ilmenite TiNiO3 in R-3 by PBE+U -> largest on-site spin moment 1.743 μB [measured: ordered moment = 2.2 μB (trigonal, for Ni, 4.2 K)]
NiBeO2 in P3m1 by r²SCAN -> largest on-site spin moment 1.552 μB
Ni2V3NbB in Fd-3m by PBE -> largest on-site spin moment 0.430 μB
Cd8Ir4Gd3 in Fm-3m by PBE+U -> largest on-site spin moment 6.950 μB
Mn4La8O17 in C2 by PBE+U -> largest on-site spin moment 4.500 μB
Cu4CdMnSi2Se8 in Pm by mBJ -> largest on-site spin moment 4.307 μB
Eu2Cu5Si8 in P-3m1 by PBE+U -> largest on-site spin moment 6.710 μB
Al3CrO6 in R3, at 3 GPa by SCAN -> largest on-site spin moment 2.831 μB